At the DFT (LDA) level, tetragonal (P42/nmc) Hf0.5Zr0.5O2 (clamped to the polar phase's (111) plane at -2% biaxial strain, in its own lowest orientation, one quasi-random Hf16Zr16O64 cell) (remark: not checked against measurements; the tetragonal cell is distorted, and is tetragonal only on average) shows a mean optical permittivity of 5.22.
At the rev-vdW-DF2 level, the elementary step TaCl₅* + AlI₂* → TaCl₄* + AlClI₂* on Al-terminated Al₃Ta(110) (remark: this method missed its lab check) shows an activation barrier from the separately adsorbed reactants of 0.10 eV.
At the DD-RSH-CAM level, the Mo_Al defect in monoclinic ordered Sc₀.₁₂₅Al₀.₈₇₅N (Cm, no. 8) (alloy with ordered site occupancy, 2a crystallographic site with 4 adjacent nitrogen atoms, 1.91 Å away on average) (remark: less sure for a partly filled d or f shell; a charge may not be stable) shows a transition level above valence band (-1/-2) of 5.90 eV and a transition level below conduction band (-1/-2) of 0.12 eV.
At the B2GP-PLYP-D3(BJ)//ωB97X-D3(BJ) level, gaseous AlMe(OEt) (name: ethoxo(methyl)aluminium) (remark: not checked against measurements) shows a vertical ionization energy of 7.20 eV, an adiabatic ionization energy of 6.25 eV, a vertical electron affinity of 0.72 eV, an adiabatic electron affinity of 1.02 eV and an anion vertical detachment energy of 1.28 eV.
At the r2SCAN+rVV10 level, Ge(100)-(2×1) with one OH and one H on each dimer (OH all on the same side of the row) and adsorbed CO (molecular adsorption, coverage 0.78 nm⁻²) (remark: at best metastable, as a reacted form is lower in r2SCAN+rVV10) shows a shortest nonbonded distance from adsorbate C to surface H of 2.27 Å and a largest change in C-O bond length on adsorption of -0.002 Å.
According to r2SCAN+rVV10, BCl₃ on GaN(0001) with 75% of top Ga sites capped by NH₂ and 25% by NH₃ (molecular adsorption, coverage 0.95 nm⁻²) (remark: the slab has an unscreened polarization field) has a net Bader charge on the adsorbate of -0.06 e and a vacuum level shift on adsorption of 1.47 eV.
At the optB88-vdW//rev-vdW-DF2 level, cyclo[CH(SiH2)CHCHCHCH] adsorbed on Si-terminated Mo3Si(110) (remark: the same calculation in rev-vdW-DF2 missed its lab check) shows a formation energy (against SiH4(g), CH4(g) and H2(g)) of 4.32 eV.
At the HSE06 + Boltzmann transport with a constant relaxation time level, rhombohedral yttrium rhodium germanide (Y₂Rh₃Ge) (R3̄m, no. 166) (r2SCAN-optimized geometry) (remark: the same calculation in r2SCAN missed its lab check on Hall coefficients for a constant mean free path; so anisotropic that a polycrystal's value can lie far from the mean) shows an ordinary weak-field Hall coefficient at 295 K (negative if electron-like) (field along a) of -1.10 ×10⁻¹⁰ m³/C, an ordinary weak-field Hall coefficient at 295 K (negative if electron-like) (field along c) of 4.00 ×10⁻¹⁰ m³/C and an ordinary weak-field Hall coefficient at 295 K (negative if electron-like) (averaged over directions) of 0.600 ×10⁻¹⁰ m³/C.
At the hybrid DFT (HSE06) level, As on Si's site next to interstitial H in 4H-SiC (P63mc) (4H polytype, charge +1, spin 1/2, on the quasi-cubic site of Si, about Cs symmetry, nucleus: Si with 4 C at 1.87 to 1.88 Å and 1 H at 2.10 Å, 3.23 Å from the atom with the most spin, mean of 2 alike) (remark: this charge is never the stable one) shows a net spin on the atom (in its Voronoi cell) of 0.010 electrons, a net s spin on the atom (in its PAW sphere) of 0.004 electrons, a net p spin on the atom (in its PAW sphere) of 0.003 electrons and a net d spin on the atom (in its PAW sphere) of 0.001 electrons.
At the r2SCAN+rVV10 level, Bi(NMe2)3 adsorbed on bare Cu(111) (coverage 0.67 per nm², intact) (remark: partly dissociated, with a bond stretched by over 18%; at best metastable, as a reacted form is lower in r2SCAN+rVV10) shows a shortest bond from adsorbate Bi to surface Cu of 2.71 Å, a shortest bond from adsorbate N to surface Cu of 2.00 Å, a largest change in Bi-N bond length on adsorption of 0.388 Å and a largest change in C-N bond length on adsorption of 0.014 Å.
At the transition-state theory on rev-vdW-DF2//r2SCAN+rVV10 level, tetrakis(ethylmethylamido)hafnium adsorbed on hydroxylated m-ZrO₂(1̄11) with 4.5 bridging OH/nm² (A = 1.33 nm², P = 10 Pa) (remark: not checked against measurements; includes a rearrangement of the surface) shows a log10 of the equilibrium fractional coverage by the intact molecule, ignoring reactions (250 °C) of -5.7.
At the HSE06 (relaxed in HSE06) level, N_O in low-density a-InGaZnO₄ (5.53 g/cm³) (host O site with Zn/Ga/In/In neighbours originally at 1.82/1.90/2.21/2.49 Å) (remark: a learned potential made the glass; not checked against measurements, and a related check on crystals missed; one site in one model) shows an effective correlation energy U of 0.56 eV.
At the ωB97M-V/C-PCM//B3LYP-D4 level, the reaction of HF with SiH₂(OH)–Ge(SiH₃)₃ (model compound for SiGe) that cleaves the Si–Ge linkage in aqueous solution (3 additional explicit H₂O, etchant at 1 mol L⁻¹, associative reaction path) (remark: this method missed its lab check) shows a Gibbs energy of the reactant complex relative to the separated reactants (25 °C) of 24.2 kJ/mol, a Gibbs energy of the first transition state relative to the separated reactants (Si-F forms and 2 H transfers, 25 °C) of 66.2 kJ/mol, a Gibbs energy of the first intermediate relative to the separated reactants (adduct, 25 °C) of 56.3 kJ/mol, a Gibbs energy of the second intermediate relative to the separated reactants (with the bond broken and a new group on the center, 25 °C) of 42.2 kJ/mol, a Gibbs energy of the third transition state relative to the separated reactants (H transfer, 25 °C) of 34.4 kJ/mol and a Gibbs energy of the product complex relative to the separated reactants (25 °C) of -69.8 kJ/mol.
At the PBEsol + Boltzmann transport with a constant relaxation time level, cubic ruthenium zinc antimonide (Ru₉Zn₇Sb₈) (Fm3̄m, no. 225) (r2SCAN-optimized geometry) (remark: the same calculation in r2SCAN missed its lab check on Hall coefficients for a constant mean free path; the mean Hall coefficient's sign depends on the scattering that is assumed) shows an ordinary weak-field Hall coefficient at 295 K (negative if electron-like) of -0.841 ×10⁻¹⁰ m³/C.
According to DFT (PBEsol), a rutile cell of 8 TiO₂ formula units in which germanium replaces 1 of the titanium atoms ((110) film coherently strained to SnO₂, space group P1, ideal rutile axes with a ≤ b) (remark: the same calculation in PBEsol on the r2SCAN+rVV10 structure missed its lab check; for one orientation of the dopants) has an optical permittivity along a of 6.36, an optical permittivity along b of 6.32 and an optical permittivity along c of 6.97.
According to B2GP-PLYP-D3(BJ)//ωB97X-D3(BJ), the gas-phase dissociative electron attachment e⁻ + CoCp(PH3) → CoCp⁻ + PH3 (remark: not checked against measurements; a structure keeps a stray imaginary mode) has a thermochemical threshold energy at 0 K of 0.93 eV.
At the PBEsol on HSE06 geometries level, the V_Ga defect in zinc-blende GaAs (charge 0, spin 3/2, about C3v symmetry, nucleus: As with 4 Ga at 2.45 to 2.47 Å, 7.96 Å from the atom with the most spin, mean of 3 alike) (remark: not a gapped ground state in this method) shows a quadrupole coupling eQVzz/h of ⁷⁵As of 8.45 MHz and a net spin on the atom (in its Voronoi cell) of 0.037 electrons.
According to ωB97M-V without VV10//ωB97X-D3(BJ), gaseous IrS2 (name: iridium disulfide) (remark: spin-contaminated) has a dipole moment of 0.80 D.
According to ωB97M-V//ωB97X-D3(BJ), gaseous TiH3(SH) (name: trihydrido(sulfanyl)titanium) has a Ti 3d share of the extra electron's orbital in the relaxed anion of 93 %, a share of the extra electron's orbital in the relaxed anion that lies outside the free atoms' occupied shells of 5 % and a root-mean-square radius of the extra electron's orbital in the relaxed anion of 1.1 Å.
At the rev-vdW-DF2//r2SCAN+rVV10 level, the reaction [C6H5O]* + MoCl5 → Cl* + [C6H5O]MoCl4 at a full inhibitor layer of phenol (bound by phenol + OH* → C6H5O* + H2O; 3.6 per nm²), less one molecule per cell, on non-crystalline Al₂O₃ with 7.2 surface OH groups per square nanometer (1.11 nm² periodic slab model) (remark: not checked against measurements; one patch of a glass that a learned potential made; the separated products may be too high; the slab has a lower form) shows a reaction energy (from the separated reactants to the separated products) of 0.09 eV.
According to DFT (r2SCAN), an O atom (of a hydroxyl; neighbours Ga at 2.04 Å (which has 5 O), Zn at 2.12 Å (4 O), Zn at 2.16 Å (4 O); H at 0.969 Å; 0.97 Å from the defect) at interstitial H (charge -1; as a hydroxyl; nearest metals Ga at 2.3 Å, Zn at 2.4 Å, Zn at 2.5 Å, Zn at 2.5 Å and In at 3.1 Å) in amorphous 1:1:2 indium-gallium-zinc oxide (remark: not checked against measurements; a learned potential made the glass; it may ionize in a larger cell; metals trap two of the electrons, and in HSE06 such forms are almost never as stable as charge +1; without the cell's charged background, about 0.2 eV higher per unit of positive charge; with the core hole its sign may differ) has an initial-state O 1s binding-energy shift (relative to its element's mean in the defect-free film) of 1.25 eV and an initial-state O 1s binding-energy shift (relative to the same atom without the defect) of 1.92 eV.
At the LAK on r2SCAN geometries level, P42/mnm SnO₂ with [As_Sn] = 1.1×10²¹ cm⁻³ (4.17% of Sn sites) (non-SOC calculation, ordered array of neutral impurities, host at its undoped r2SCAN lattice constants) (remark: not checked against measurements; the mass is rough, as the band is strongly mixed) shows a band velocity relative to the undoped band's (corrected for the array's band folding, at the Fermi surface) of 0.93.
According to hybrid DFT (HSE06), tetragonal hafnium silicide (Hf₃Si₂) (P4/mbm, no. 127) (r2SCAN-optimized geometry) has a ballistic conductance per area (across the (001) plane) of 0.561 ×10¹⁵ S/m², a ballistic conductance per area (across the (100) plane) of 0.422 ×10¹⁵ S/m², a ballistic conductance per area (across the (110) plane) of 0.405 ×10¹⁵ S/m², a ballistic conductance per area (across the (101) plane) of 0.527 ×10¹⁵ S/m² and a ballistic conductance per area (across the (111) plane) of 0.513 ×10¹⁵ S/m².
At the DFT (r2SCAN) level, zinc- and hafnium-codoped wurtzite AlN, with 16.7% and 16.7% of cation sites occupied, respectively ((0001) thin film under 0% biaxial strain, one quasirandom Al₃₂Zn₈Hf₈N₄₈ supercell) (remark: not checked against measurements) shows a longitudinal sound speed along c at open circuit of 7.53 km/s.